Simulation summary

- cubic KTaO<sub>3</sub>, (110)-plane biaxial strain: -0.5%: HSEsol calculated energy band gap 3.4 eV [observed: KTaO3 (Pm-3m): band gap 3.6 eV (n-type)]
- Ti<sub>3</sub>In<sub>5</sub> in Pmmm: PBEsol density of states within about 0.2 eV of the Fermi energy 0.613 states/eV per atom
- Ti2WMoCo8 in P3m1, at 3 GPa: MACE-MPA-0 (machine-learned potential) mean atomic volume 12 A^3/atom
- Sn<sub>2</sub>BiScSe<sub>5</sub> in Cmc2<sub>1</sub>: PET-OMAD-S (machine-learned potential) formation energy -0.7 eV atom⁻¹
- Fe<sub>2</sub>Pd<sub>3</sub>Ni<sub>3</sub> in Pm: PBEsol lattice parameter a 4.426 Å, unit-cell edge length b 2.636 Å, cell parameter along the c axis 8.642 Å, mass density 10.22 g/cm3, average nearest-neighbour interatomic distance 2.511 Å, β (conventional cell) 102.0 degrees
- cubic PbHfO<sub>3</sub> in Pm-3m: GW (G₀W₀@r²SCAN) E<sub>onset</sub> (α = 10 μm⁻¹) 3.923 eV, reflectance at 589 nm 18.29 %, RI at 589 nm 2.494, 589 nm extinction coefficient 0.000, RI at 193 nm 2.694, 193 nm extinction coefficient 1.538
- WCo<sub>7</sub> in Fm-3m: rVV10 density of states within about 0.2 eV of the Fermi energy 1.016 states/eV per atom, degree of spin polarisation around E<sub>F</sub> -59.88 %, maximum spin magnetic moment on a single atom 1.967 Bohr magnetons
- CoMgIn<sub>3</sub> in Pm-3m: r²SCAN mean atomic volume 24 A^3/atom
- PtPd2Al in P4/mmm: rMS-RPBEl density of states within about 0.2 eV of the Fermi energy 0.774 states/eV per atom, average band velocity magnitude at E<sub>F</sub> 3.686 10⁵ m/s
- Zr<sub>3</sub>Al<sub>4</sub> in Immm: r²SCAN density of states within about 0.2 eV of the Fermi energy 0.379 states/eV per atom
- SrMgS<sub>2</sub>O<sub>8</sub> in R-3: WC electron effective mass m* 0.49 m0
- CTe<sub>2</sub> in Pbcn: DD-PBE0 calculated energy band gap 1.9 eV
- V<sub>5</sub>Ir in Cmmm, (100)-plane biaxial strain: -1.5%: PBEsol mean atomic volume 13 A^3/atom
- NbC in P-6m2: PBEsol formation energy -0.2 eV atom⁻¹ [observed: NbC (Fm-3m): formation enthalpy -33.3 kcal/mol]
- CeBr<sub>3</sub> in P6<sub>3</sub>/m: PBEsol mean atomic volume 29 A^3/atom
- Rb<sub>2</sub>GeBr<sub>3</sub>Cl<sub>2</sub>I in P1: LDA (remark: doubtful: it includes the strain energy of another functional's geometry) formation energy -1.5 eV atom⁻¹